Computed values

ErAuSn intermetallic [#216] was studied in DFT-PBE, where its density of states within about 0.2 eV of the Fermi level equals 1.920 states/eV per atom, its mean Fermi velocity equals 1.070 10⁵ m/s, its spin polarisation near the Fermi level equals -81.40 % and its largest spin moment on one atom equals 2.566 μB.
Within SCAN, WCo [P-6m2] (on the lattice of WRu) is found to have a density of states within about 0.2 eV of the Fermi level of 0.995 states/eV per atom, a mean Fermi velocity of 3.470 10⁵ m/s, a spin polarisation near the Fermi level of -22.56 % and a largest spin moment on one atom of 1.437 μB.
Within revPBE, Al1 B1 Sb2 [#156] is found to have a density of states within about 0.2 eV of the Fermi level of 0.080 states/eV per atom.
Within DFT-PBE, vanadium tin antimonide (V₆SnSb) [#200] (+1% biaxial strain in the (110) plane) is found to have a density of states within about 0.2 eV of the Fermi level of 0.975 states/eV per atom, an energy relative to the unstrained cell of 2.060 meV/atom and a mean in-plane stress, positive in tension of 2.238 GPa.
PdNi2 [C2/c] (+1.6% biaxial strain in the (010) plane, other dimensions held) was studied in PW91, where its density of states within about 0.2 eV of the Fermi level equals 1.676 states/eV per atom, its spin polarisation near the Fermi level equals -79.57 % and its largest spin moment on one atom equals 0.717 μB.
Within DFT-PBE, L1₁-ordered PtCu (+2% uniaxial strain along [0001]) is found to have a density of states within about 0.2 eV of the Fermi level of 0.430 states/eV per atom, a mean Fermi velocity of 7.558 10⁵ m/s, an energy relative to the unstrained cell of 4.533 meV/atom and a uniaxial stress, positive in tension of 4.969 GPa.
Within DFT-PBE, L12 MnZn3 [Pm-3m] (remark: not the ground state) is found to have a density of states within about 0.2 eV of the Fermi level of 0.576 states/eV per atom, a mean Fermi velocity of 4.959 10⁵ m/s, a spin polarisation near the Fermi level of -30.26 %, a shear modulus (Hill average) of 47.71 GPa, a Young's modulus (Hill average) of 120.7 GPa and an elastic constant C11 of 121.9 GPa.
Within DFT-PBEsol, AlB2N2P [Cm] is found to have a density of states within about 0.2 eV of the Fermi level of 0.102 states/eV per atom.
Within DFT (LDA), TiVO4 [Cmmm] (+2.4% biaxial strain in the (100) plane, other dimensions held) is found to have a density of states within about 0.2 eV of the Fermi level of 0.528 states/eV per atom, a spin polarisation near the Fermi level of 98.79 % and a largest spin moment on one atom of 1.030 μB.
Within DFT-PBE, Sr2AgAuSb2 [P-6m2] (on the lattice of Sr2AgAuBi2) is found to have a density of states within about 0.2 eV of the Fermi level of 0.039 states/eV per atom.
Within DFT-PBEsol, NbCd intermetallic [#51] (-0.5% biaxial strain in the (001) plane) is found to have a density of states within about 0.2 eV of the Fermi level of 0.771 states/eV per atom, a mean Fermi velocity of 3.890 10⁵ m/s, an energy relative to the unstrained cell of 1.000 meV/atom and a mean in-plane stress, positive in tension of -1.334 GPa.
Au₅Ga intermetallic [#155] was studied in DFT-r2SCAN, where its density of states within about 0.2 eV of the Fermi level equals 0.309 states/eV per atom.
Re1 S1 Se1 [#187] was studied in PBE+D3(BJ), where its density of states within about 0.2 eV of the Fermi level equals 0.874 states/eV per atom, its shear modulus (Hill average) equals 29.38 GPa, its Young's modulus (Hill average) equals 70.33 GPa, its elastic constant C11 equals 82.94 GPa, its elastic constant C12 equals 1.58 GPa and its elastic constant C13 equals 26.94 GPa.
Within DFT-PBEsol, IrCu intermetallic [#65] (on the lattice of CoCu) is found to have a density of states within about 0.2 eV of the Fermi level of 0.860 states/eV per atom and a mean Fermi velocity of 4.491 10⁵ m/s.
C4 Nb1 Si2 Ti1 [#156] was studied in DFT-PBE, where its density of states within about 0.2 eV of the Fermi level equals 0.316 states/eV per atom.
ordered Hf₀.₈Ti₀.₂C [#166] was studied in DFT-PBE, where its density of states within about 0.2 eV of the Fermi level equals 0.148 states/eV per atom.
Within WC, CoFe₃ intermetallic [#123] is found to have a density of states within about 0.2 eV of the Fermi level of 0.714 states/eV per atom, a mean Fermi velocity of 2.836 10⁵ m/s, a spin polarisation near the Fermi level of 15.11 % and a largest spin moment on one atom of 2.532 μB.
Within DFT-PBE, Heusler TiCo₂Sn (remark: doubtful) is found to have a density of states within about 0.2 eV of the Fermi level of 0.299 states/eV per atom and a spin polarisation near the Fermi level of 78.24 %.
Within DFT (LDA), a freestanding sheet of palladium tantalum niobium selenide (PdTaNbSe₆) (on the lattice of PdTaNbS6) (remark: doubtful) is found to have a density of states within about 0.2 eV of the Fermi level of 0.186 states/eV per atom.
Within DFT-PBEsol, CoNiGeSi [Pmc21] (+3% uniaxial strain along [100], other dimensions held) is found to have a density of states within about 0.2 eV of the Fermi level of 0.356 states/eV per atom, an energy relative to the unstrained cell of 7.301 meV/atom and a uniaxial stress, positive in tension of 5.831 GPa.
Within DFT (LDA), CoAgCu₂ intermetallic [#25] (+0.8% uniaxial strain along [001]) is found to have a density of states within about 0.2 eV of the Fermi level of 0.890 states/eV per atom, a mean Fermi velocity of 2.916 10⁵ m/s, a spin polarisation near the Fermi level of -60.12 % and a largest spin moment on one atom of 1.441 μB.
Within DFT-PBEsol, a freestanding sheet of Se2 Te2 V1 Zr1 is found to have a density of states within about 0.2 eV of the Fermi level of 0.571 states/eV per atom and a spin polarisation near the Fermi level of 60.54 %.
CrB-type HfPt was studied in DFT-PBE, where its density of states within about 0.2 eV of the Fermi level equals 0.470 states/eV per atom and its mean Fermi velocity equals 4.181 10⁵ m/s.
ZrNi intermetallic [#129] (at 7.5 GPa) was studied in DFT-PBE, where its density of states within about 0.2 eV of the Fermi level equals 0.982 states/eV per atom and its mean Fermi velocity equals 3.059 10⁵ m/s.
Within AM05, CoAl3 [Pm-3m] is found to have a density of states within about 0.2 eV of the Fermi level of 0.370 states/eV per atom.
Within DFT-PBE, titanium aluminum nitride (Ti₄AlN₅) [#12] is found to have a density of states within about 0.2 eV of the Fermi level of 0.318 states/eV per atom.
Within DFT-PBEsol, hafnium tungsten chromium nitride (Hf₂WCrN₂) [#99] is found to have a density of states within about 0.2 eV of the Fermi level of 0.456 states/eV per atom.
CsCl-type iron monosilicide was studied in WC (remark: doubtful), where its density of states within about 0.2 eV of the Fermi level equals 0.211 states/eV per atom and its mean Fermi velocity equals 2.309 10⁵ m/s.
CoFeNi2 [P4mm] (-1% uniaxial strain along [001]) was studied in DFT-PBE, where its density of states within about 0.2 eV of the Fermi level equals 1.004 states/eV per atom, its mean Fermi velocity equals 2.841 10⁵ m/s, its spin polarisation near the Fermi level equals -66.70 %, its largest spin moment on one atom equals 2.605 μB, its energy relative to the unstrained cell equals 0.685 meV/atom and its uniaxial stress, positive in tension equals -1.715 GPa.
Ag1 Se1 Te2 [#139] was studied in WC (remark: doubtful), where its density of states within about 0.2 eV of the Fermi level equals 0.550 states/eV per atom.
NiPdSi2 [Pmn21] was studied in DFT-PBE, where its density of states within about 0.2 eV of the Fermi level equals 0.264 states/eV per atom.
PtNi₃Al₄ intermetallic [#123] (+5.4% shear strain between [001] and [110]) was studied in DFT-PBEsol, where its density of states within about 0.2 eV of the Fermi level equals 0.406 states/eV per atom, its energy relative to the unstrained cell equals 12.30 meV/atom and its shear stress equals 6.117 GPa.